[DFT-LDA] orthorhombic Ba2Sr2MoRuO8 (space group Amm2): energy of mixing from BaSrRuO4 and BaSrMoO4 in the I4mm structure = -65.75 meV/atom